Calculated properties

- Mg2LaZnSb3 (space group P6_3/mmc): HSE06 electron effective mass 0.43 mₑ
- NaScTi2O6 (space group R3): HSE06 (remark: doubtful) electron effective mass 1.52 mₑ
- La3YLu2O9 (space group P3m1): PBEsol electron effective mass 1.95 mₑ
- MgSn2Br6 (space group C2/m): HLE17 electron effective mass 0.68 mₑ
- ScAsO4 (space group P2_1/c): vdW-DF-cx electron effective mass 0.50 mₑ
- C2H4N2O2 (space group P2_1/c), at 6 GPa: rVV10 electron effective mass 1.06 mₑ
- InAl3As2P2 (space group P3m1), uniaxial strain ∥ [11-20]: -1%: PBEsol electron effective mass 0.36 mₑ
- C2H4N2S2 (space group P2_1/c), at 1 GPa: r²SCAN+D3(BJ) electron effective mass 1.41 mₑ
- Li2SnGeS4 (space group Cm), -1% (100) biaxial strain: r2SCAN (remark: doubtful) electron effective mass 0.50 mₑ
- Mg2Hg2ZnTe5 (space group I-4m2), +2% biaxial strain in the (001) plane: r2SCAN electron effective mass 0.10 mₑ
- CO2 (space group Pbcn), -0.75% biaxial strain in the (100) plane: r²SCAN+D3(BJ) electron effective mass 0.71 mₑ
- BaPrAlO4 (space group I4mm): LDA+U+SOC electron effective mass 0.55 mₑ
- Ne (space group Fm-3m): optB86b-vdW electron effective mass 0.77 mₑ; vs experiment: Ne (solid, Fm-3m): electron mass 0.5 m_e (from Wannier series of Xe impurity, impurity exciton spectra)
- CsCdN3O6 (space group R3): PBEsol (remark: doubtful) electron effective mass 7.52 mₑ
- AgGaTe2 (space group I-42d), -0.5% uniaxial strain along [110]: r2SCAN electron effective mass 0.08 mₑ
- MgSc2Te4 (space group Ama2): v2-sregTM (remark: doubtful) electron effective mass 2.08 mₑ
- MgZnBi4Se8 (space group R3m): PBEsol (remark: doubtful: the gap is so narrow that the bands may be inverted) electron effective mass 0.25 mₑ
- C6H6BrN (space group P2_1/m), at 1.5 GPa: r²SCAN+rVV10 (remark: doubtful) electron effective mass 3.06 mₑ
- MgCdZnHgTe4 (space group Pmm2), uniaxial ε_[010] = +2%, ε⊥ = 0: r2SCAN electron effective mass 0.09 mₑ
- ordered Cs0.5Na0.5Br (space group P4/nmm), -0.75% (001) biaxial strain: mTASK electron effective mass 0.42 mₑ
- PbTiTeO6 (space group P-6c2): r2SCAN electron effective mass 0.76 mₑ
- Pb5S2SeTe2 (space group I4mm), +2.4% biaxial strain in the (110) plane: LAK electron effective mass 1.38 mₑ
- NaLaZr2O6 (space group R3), uniaxial strain ∥ [1-100]: -0.75%: PBEsol electron effective mass 1.57 mₑ
- C16H8F2N2S2 (space group P2_1/c): HSE06+D3(BJ) electron effective mass 2.21 mₑ
- Ba2MgHgO4 (space group P2/m): r2SCAN electron effective mass 1.11 mₑ
- C2N4O4Se3 (space group C2/c), in the unit cell of C2N4O4S3: rVV10 (remark: doubtful) electron effective mass 1.74 mₑ
- SrMg3Ge8O20 (space group Pm): r2SCAN electron effective mass 0.32 mₑ
- SrPbMgH6 (space group P3m1): HSEsol electron effective mass 0.30 mₑ
- Cs2KYBr6 (space group Fm-3m), +2.4% (001) biaxial strain: r2SCAN (remark: doubtful) electron effective mass 1.43 mₑ
- zinc-blende BeS, -0.75% (111) biaxial strain: HSE06 electron effective mass 0.35 mₑ
- In3Al3P2As4 (space group P3m1), +1.5% biaxial strain in the (0001) plane: r2SCAN electron effective mass 0.09 mₑ
- PbSrInSbO6 (space group F-43m), on the lattice of PbSrBiSbO6: HLE17 electron effective mass 0.19 mₑ